First-principles data

Al2CoCu (110) (P4/mmm, tetragonal) (4.0 Å film) was studied in DFT-PBE, where its DOS within ~0.2 eV of EF equals 0.840 states/eV per atom.

Within WC, TaW2 (001) (Fmmm, orthorhombic) (6.8 Å film) (remark: doubtful: it includes the strain energy of another functional's geometry) is found to have a surface formation energy of 3.74 J m⁻².

Within PET-MAD-S 1.6 (machine-learned potential), zinc-blende aluminum arsenide (110) (12.2 Å film) is found to have a surface formation energy of 0.85 J m⁻².

Within PBE0@PBE, hafnium oxide (100) (P42/nmc, tetragonal) (8.9 Å film) is found to have a calculated band gap of 5.64 eV. When bulk HfO2 (phase not stated) is measured, the band gap is 5.8 eV (approximate).

zinc silicon nitride (11-20) (R3m, rhombohedral) (9.2 Å film) was studied in DFT-PBEsol, where its calculated direct band gap equals 1.181 eV.

Within MACE-MPA-0 (machine-learned potential), ordered Mg0.5Cd0.5TiO3 (R3, rhombohedral) is found to have a polycrystalline transverse sound velocity of 3.434 km s⁻¹ and a ΘD (elastic) of 511.0 K.

Se substituting for As in K5AuAs2 (P63/mmc) (1 in 8) was studied in DFT-PBEsol, where its unit-cell parameter a equals 5.685 Å, its cell length c equals 19.36 Å, its mean dopant–nearest-neighbour distance equals 2.570 Å and its per-atom volume change ΔV/V0 equals 1.068 %.

Within r²SCANh, the P_O defect (site 3 of 4) in ordered Ba0.5Sr0.5TiO3 (Cm, monoclinic) (16.7% P) (remark: doubtful) is found to have a net spin magnetization integrated over the cell of 1 μB.

Within DFT-PBEsol, Mg2Zn4S3Se3 (P3m1, trigonal) is found to have a calculated largest gap near EF of 1.614 eV and a calculated energy of the lowest unoccupied state relative to the highest occupied state of 1.614 eV.

Within DFT-PBEsol, the (11-20) surface of VWCN (R3m) (4.5 Å film) is found to have a DOS within ~0.2 eV of EF of 0.558 states/eV per atom.

ordered W0.5Mo0.5N (11-20) (P3m1, trigonal) (4.4 Å film) was studied in DFT-PBEsol, where its surface formation energy equals 1.62 J m⁻².

Ta2Nb2Mo2C3 (001) (C2/m, monoclinic) (7.0 Å film) was studied in DFT-PBEsol, where its vacuum work function equals 4.65 eV.

Within PET-MAD-S 1.6+D3(BJ) (machine-learned potential), ordered Cs0.5K0.5HF2 (I422, tetragonal) is found to have an E_f of -2.43 eV/atom.

The neutral V_Si defect in ordered Sn0.5Si0.5O2 (Cmmm, orthorhombic) (under +2% of biaxial strain in the (001) plane ({001} on the underlying tetragonal axes), 24-atom cell) was studied in DFT-HSE06, where its calculated largest gap near EF equals 1.757 eV, its net spin magnetization integrated over the cell equals 4 μB and its highest spin moment of any atom equals 0.677 μB.

Within DFT-PBEsol, Ga2AlSbAs2 (100) (I-4m2, tetragonal) (4.1 Å film) is found to have a surface formation energy of 0.55 J m⁻².

MgScGe2 (Amm2, orthorhombic) was studied in DFT-PBEsol, where its unit-cell parameter a equals 3.746 Å, its b lattice parameter equals 4.041 Å, its cell length c equals 9.974 Å, its density ρ equals 4.719 g/cm³, its average nearest-neighbor distance equals 2.665 Å and its minimum atomic pair distance r_min equals 2.598 Å.

Within DFT-PBEsol, MgAg2La (110) (Fm-3m, cubic) (10.1 Å film) is found to have an average nearest-neighbor distance of 2.901 Å, a distance between the top and bottom atomic planes of the slab of 8.139 Å and a minimum atomic pair distance r_min of 2.826 Å.

Within DFT-HSE06, CuNbO3 (R-3c, rhombohedral) is found to have a calculated band gap of 1.38 eV. Experimentally, CuNbO3 (C2/m) has a band gap of 2.0 eV (approximate value).

Within DFT (LDA), ordered Al0.25In0.5Ga0.25As (P-42m, tetragonal) is found to have a mean atomic volume of 24.8 Å3/atom.

Ni2Cu5 (100) (C2/m, monoclinic) (12.3 Å film) was studied in DFT-PBEsol, where its average nearest-neighbor distance equals 2.449 Å, its distance between the top and bottom atomic planes of the slab equals 11.58 Å and its minimum atomic pair distance r_min equals 2.387 Å.

Within DFT-PBE, GaInAsBi (R3m, rhombohedral) is found to have a calculated band gap of 0.00 eV.

Within DFT-PBEsol, the Ti_Sc defect (site 1 of 2) in ordered Sc0.75Al0.25N (R-3m, rhombohedral) (1 in 12) is found to have a substitutional energy of 0.14 eV.

Within DFT-PBEsol, the Fe_Ti defect in Ba2SnTiO6 (Fm-3m, cubic) (1 in 4) is found to have a substitutional energy of 6.94 eV.

Within DFT-PBE, the neutral C_i defect in ZrMoN2 (P-6m2, hexagonal) (32-atom cell) is found to have a maximum host-atom displacement of 0.839 Å.

SnSi5 (P-3m1, trigonal) was studied in DFT-PBEsol, where its unit-cell parameter a equals 3.945 Å and its cell length c equals 19.67 Å.

Within DFT (LDA), zirconium nitride (10-10) (P63/mmc, hexagonal) (5.5 Å film) is found to have a vacuum work function of 3.73 eV. Experiment gives ZrN (Fm-3m) a work function of 3.9 eV.

The neutral V_Ge defect (next to 4 Ge) in Ge5Si (Cm, monoclinic) (30-atom cell, Si-rich) was studied in PET-MAD-S 1.6 (machine-learned potential), where its defect formation enthalpy ΔHf equals 2.74 eV.

The (100) surface of Ti4CN (I-4m2) (4.2 Å film) was studied in DFT-PBEsol, where its vacuum work function equals 3.61 eV.

Al2CS (Cm, monoclinic) (under -1.6% of biaxial strain in the (11-20) plane (on the ordered crystal's own axes)) was studied in SCAN, where its calculated largest gap near EF equals 1.958 eV and its calculated energy of the lowest unoccupied state relative to the highest occupied state equals 1.958 eV.

Within DFT-HSE06, the (110) surface plane of galena (lead sulfide) (14.6 Å film) is found to have a CBM depth below vacuum of 4.02 eV. As measured, PbS (Fm-3m) has an electron affinity of 4.6 eV (300 K).

zinc-blende cadmium oxide (110) (7.2 Å film) was studied in DFT-PBE (remark: doubtful: it includes the strain energy of another functional's geometry), where its surface formation energy equals 0.73 J m⁻². As measured, CdO (Fm-3m) has a mean surface energy of 0.5 J/m² (rough surface enthalpy from heat of dissolution of powder, heat of solution calorimetry).

Within PBE0@PBE, the (001) surface of zabuyelite (Li2CO3) (C2/c) (8.4 Å film) is found to have an E_vac − E_VBM of 7.93 eV.